Simulation summary

| crystal | symmetry | method | B$_{0}$ [GPa] |
|---|---|---|---|
| trigonal Gd5 Rh11 | P3m1 | r2SCAN meta-GGA | 158 |
| Pd2CuGa | I4/mmm | r2SCAN meta-GGA | 175 |
| orthorhombic Bi1 Na1 Ni1 | Pnma | r2SCAN meta-GGA | 52 |
| ilmenite-type ZnGeO$_{3}$ | - | r2SCAN meta-GGA | 196 |
| Zr5N7 | C2/m | r2SCAN meta-GGA | 229 |
| rhombohedral Be7 Ni1 Zn4 | R$\bar{3}$m | r2SCAN meta-GGA | 129 |
| BaAgSF | P4/nmm | r2SCAN+rVV10 | 62 |
| Cd2SbBr2 | P21 | r2SCAN meta-GGA | 25 |
| hexagonal N4 Sn2 Ti5 | P$\bar{6}$m2 | r2SCAN meta-GGA | 164 |
| Cd2GeS4 | Fd-3m | r2SCAN meta-GGA | 78 |
| trigonal Co1 Si4 | P3$_{1}$21 | r2SCAN meta-GGA | 133 |
| cubic Ba6 Co1 Pd24 Y6 Zn8 | Pm$\bar{3}$m | r2SCAN meta-GGA | 80 |
| trigonal In2 Rh2 Sn1 | P3m1 | GGA-PBEsol | 134 |
| monoclinic Lu2 Te3 | C2/m | r2SCAN+D4 | 28 |
| tetragonal C2 N5 Ti8 | P4$_{1}$2$_{1}$2 | r2SCAN meta-GGA | 248 |
| tetragonal Co1 I3 Ir2 Te3 | P4$_{2}$/mmc | r2SCAN meta-GGA | 39 |
| Sr5Nb2O10 | C2 | r2SCAN meta-GGA | 97 |
| rhombohedral Au2 C2 Pt2 Ti3 | R$\bar{3}$m | r2SCAN meta-GGA | 190 |
| monoclinic Os1 Te3 Zr5 | C2/m | r2SCAN meta-GGA | 73 |
| tetragonal Hf1 Pd1 Zr1 | P4/nmm | GGA-PBEsol | 130 |
| BaCuN | C2/c | r2SCAN+rVV10 | 61 |
| Y4BiSe4 | I4/m | r2SCAN meta-GGA | 59 |
| monoclinic Na5 Sb1 Se8 W1 | C2 | r2SCAN meta-GGA | 15 |
| rhombohedral Sc2 Se2 Te1 | R$\bar{3}$m | r2SCAN+rVV10 | 35 |